O-doped wurtzite Al₀.₇₅Sc₀.₂₅N with O on 6.25% of anion sites and charge-compensating vacancies on 2.08% of cation sites, (0001) film, in-plane biaxial strain +1%, a single quasi-random Al₃₅Sc₁₂N₄₅O₃ configuration by r2SCAN+rVV10 => mean Born effective charge of aluminum at right angles to the c axis 2.61 e, mean c-axis Born effective charge of Al 2.73 e, mean Born effective charge of scandium at right angles to the c axis 2.99 e, mean c-axis Born effective charge of Sc 3.29 e, mean Born effective charge of nitrogen at right angles to the c axis -2.69 e, mean c-axis Born effective charge of N -2.81 e
gaseous S2⁺, doublet, cation of: disulfur by ωB97X-D3(BJ) => E_ZPE 0.056 eV, vibrational constant ωe 908 cm-1
low-density amorphous InGaZnO₄ (4.75 g/cm³), O atom (bonded to 1 In and 2 Ga; 3.19 Å from the defect) at an O vacancy holding one H (charge +1; as H on metal; the missing O was bonded to 1 Ga and 3 Zn; nearest metals Ga at 1.7 Å, Zn at 2.0 Å, Zn at 2.3 Å, Zn at 2.6 Å and Ga at 3.8 Å) by HSE06 on r2SCAN geometries (remark: such values missed their lab check; a learned potential made the glass) => ¹⁷O quadrupolar coupling constant C_Q 4.35 MHz
the gas-phase reaction Ba(iPrCp)2 → Ba(iPrCp) + iPrCp by ωB97M(2)//PBE0-D3(BJ) (remark: not checked against measurements) => DH_298 (bond dissociation enthalpy) 374.2 kJ mol⁻¹
diffusion of the Si self-interstitial along the (131) twin boundary in C54 TiSi2, cell setting with a < b < c by RPBE (remark: not checked against measurements) => [10-1] migration barrier 0.55 eV, Em (in-plane, ⊥ [10-1]) 0.55 eV, lowest-direction migration energy relative to bulk 0.47 eV, migration barrier in the easiest direction minus the bulk's, plus the segregation energy 0.22 eV
oxidative addition reaction MoBr₄ + SiH₄ → MoH(SiH₃)Br₄ in the gas phase by ωB97X-D3(BJ) (remark: a species has a lower, rearranged form) => Si–H distance in the product (broken bond) 2.16 Å, Mayer bond order of the broken Si-H bond in the product 0.08, r_Mo–Si (new bond, product geometry) 2.53 Å, Mayer's bond order for the new molybdenum-silicon bond in the reaction product 0.82, r_Mo–H (new bond, product geometry) 1.62 Å, Mayer's bond order for the new molybdenum-hydrogen bond in the reaction product 0.81
α-cristobalite SiO2(101) with 4.9 F per nm², reaction Si* + F* + HCl(g) → SiCl* + HF(g) at a top Si atom (originally bonded to 3 O and 1 F), 1.63 nm² cell by ωB97M-V//r2SCAN+rVV10 (remark: not checked against measurements) => ligand-uptake reaction energy 0.50 eV
Si–O bond cleavage in Si(OH)₃-OSi(OSiH₃)₃ (a cluster model of SiO₂) by F⁻ in aqueous solution, 3 extra explicit H2O, [etchant] = 1 M, associative pathway by r2SCAN-D4/SMD//B3LYP-D4 (remark: this method missed its lab check) => Gibbs energy change ΔG for forming the prereaction complex from the separated reactants at 25 °C 0.1 kJ mol⁻¹, ΔG‡(TS1) vs. separated reactants (Si–F formation, 25 °C) 24.6 kJ mol⁻¹, Gibbs free energy change for forming the intermediate adduct from the separated reactants at 25 °C 11.5 kJ mol⁻¹, Gibbs free energy of TS2 (Si–O bond cleavage) relative to the separated reactants at 25 °C 36.6 kJ mol⁻¹, ΔG(separated reactants → product complex) at 25 °C 19.3 kJ mol⁻¹
gas-phase dissociation GaHMeCl → GaHCl + CH3 by PBE0-D3(BJ)//ωB97X-D3(BJ) (remark: not checked against measurements) => bond dissociation energy (BDE) at 0 K 3.10 eV
reaction SiH₂(NH₂)(g) + e⁻ → SiH₂(g) + NH₂⁺(g) + 2e⁻ by CCSD(T)//ωB97X-D3(BJ) (remark: not checked against measurements) => minimum energy thermochemically required for the reaction at 0 K 14.53 eV
isolated slab with 6 metal-atom layers built from bulk P21/c ZrO₂ in the (010) orientation, surface loading of 1 NH₃ for every 27 Å² of each face by PBEsol on r2SCAN+rVV10 geometries (remark: not checked against measurements) => γ_surf (mean of both faces, relative to the crystal and free NH3 at 0 K) 0.9 J m⁻², energy with respect to the bulk monoclinic (P21/c) phase and isolated NH₃ at 0 K 251.3 meV per cation, total-energy change on adsorption per NH₃ added to the pristine slab (negative if stabilizing) -0.719 eV
cyclic adsorbate cyclo[C(CH₂CH₃)CH₂CH₂CHCHCH] on a Mo(321) slab by optB88-vdW//rev-vdW-DF2 (remark: the same calculation in rev-vdW-DF2 missed its lab check on binding energies) => harmonic Gibbs free energy of adsorption at 10 Pa and 200 °C -1.47 eV, harmonic Gibbs free energy of adsorption at 10 Pa and 300 °C -1.17 eV, harmonic Gibbs free energy of adsorption at 10 Pa and 400 °C -0.87 eV
gaseous MoO2MeCl⁺, doublet, rearranged, cation of: chloro(methyl)dioxomolybdenum by ωB97X-D3(BJ) => charge on the Mo atom from Hirshfeld population analysis (HPA) 1.08 e, charge on each oxygen atom by Hirshfeld partitioning -0.20 e, charge on the Cl atom from Hirshfeld population analysis (HPA) -0.01 e, unpaired spin population on molybdenum from Hirshfeld analysis 0.93, lowest Hirshfeld spin population on a single O atom 0.00, most positive spin population of an individual oxygen atom from Hirshfeld analysis 0.03
the gas-phase dissociation AlMe(NH3) → AlMe + NH3 by r2SCAN-D4//ωB97X-D3(BJ) (remark: not checked against measurements) => bond dissociation energy (BDE) at 0 K 0.48 eV
In-Ga-Zn oxide (amorphous, 2:1:2 metal atomic ratio), In atom (neighbours O at 2.06, 2.09, 2.09, 2.11 and 2.17 Å; nearest metal Ga at 2.99 Å; 3.77 Å from the defect) at interstitial H (charge 0; as H on metal; nearest metals Zn at 1.7 Å, Zn at 1.8 Å, In at 2.9 Å, In at 3.3 Å and In at 3.5 Å) by r2SCAN (remark: a learned potential made the glass; the structure isn't a minimum in HSE06; this method's Ga and In couplings were 30 to 70% too small in two measured radicals; the isotropic part lacks core polarization; this form is never the stable one in HSE06) => ¹¹⁵In Fermi contact hyperfine coupling -76.2 MHz, smallest-magnitude principal value of the ¹¹⁵In hyperfine tensor -72.3 MHz, ¹¹⁵In hyperfine interaction along the principal axis of second-strongest coupling -76.7 MHz, largest-magnitude principal value of the ¹¹⁵In hyperfine tensor -79.7 MHz
missing O atom with N added, near the boundary of amorphous HfO₂ on amorphous InGa₃Zn₂O₈, 5.8 Å deep in a-HfO₂, measured from interface 1 by r2SCAN (remark: one site in one model; a lower structure may be missing; includes a wider rearrangement of the stack; not checked against measurements) => N binding energy at fixed charge state q = +2 (free-atom reference, positive = bound) 1.98 eV, binding energy of N relative to a free N atom (positive if bound), Fermi level at the VBM of amorphous InGa₃Zn₂O₈ 4.80 eV, binding energy Eb referenced to an isolated N atom, positive for a bound state, for the Fermi level at the middle of the amorphous InGa₃Zn₂O₈ band gap 3.09 eV, energy gain on capture of a free N atom (positive if bound), Fermi level at the a-InGa₃Zn₂O₈ conduction band minimum 1.98 eV
nickel monoaluminide (NiAl) (space group #221), freestanding 3.04 nm (110) film, slab of 15 atomic layers, ordered N adlayer (8.6 atoms/nm²) on the top surface by RPBE on rescaled r2SCAN geometries (remark: not checked against measurements) => surface binding energy per adsorbed N atom with respect to ½ N₂ (negative if favourable, not ZPE-corrected) 0.65 eV
Al₀.₈₃Sc₀.₁₇N in the wurtzite structure with 2.08% of its cations and 2.08% of its nitrogen atoms removed to form compensating vacancies, zero pressure, one Al₃₉Sc₈N₄₇ SQS, single-domain state by r2SCAN => piezoelectric modulus d33 11.5 pm/V, piezoelectric modulus d31 -4.0 pm/V, piezoelectric modulus d15 -2.6 pm/V, d33,f piezo coefficient of a clamped thin film (c-axis direction) 7.92 pm/V
adsorbed CH₃C(C)CH on Al/Sc-terminated Al₃Sc(111) by RPBE//rev-vdW-DF2 (remark: the same calculation in rev-vdW-DF2 missed its lab check) => reaction energy of formation from gaseous CH₄ and gaseous H₂ 5.24 eV
CaNi2P2 (space group I4/mmm), r2SCAN structure by r2SCAN => vF (Fermi-surface average) 5.49 ×10⁵ m/s
vacuum-separated HfO₂ (101) slab containing 6 cation planes and constructed from the tetragonal structure (space group P42/nmc), Miller indices based on a 3.6 × 3.6 × 5.2 Å unit cell, unpassivated, 2 Sc_Hf + 1 V_O per 45 Å² cell, Sc in the first subsurface cation layer by r2SCAN+rVV10 (remark: not checked against measurements; the doped film is only metastable; the k-mesh can miss a band edge) => ionization potential (IP) at the face nearest the dopants 6.23 eV, IP (far surface) 7.16 eV, depth of the conduction band minimum below the vacuum level of the face near the dopants 1.79 eV, electron affinity of the far surface 2.71 eV, computed E_gap (counting any surface states) 4.4 eV
Ni₃Mg₂P (space group #166), r2SCAN-optimized geometry by r2SCAN => vF (Fermi-surface average) 5.35 ×10⁵ m/s
gaseous Nb(O)H2, name: dihydridooxoniobium by ωB97X-D3(BJ) => d(Nb–O) 1.670 Å, distance between the central Nb atom and a coordinating H atom 1.784 Å, θ(H–Nb–H) 112 °, hydrogen–niobium–oxygen angle 106 °
tungsten silicide (WSi₂) (space group #139), Au_W by PBEsol on r2SCAN geometries (remark: not checked against measurements; may not be converged with the cell's size) => defect formation energy of dissolved Au, chemical potentials fixed by bulk Au and bulk W 3.73 eV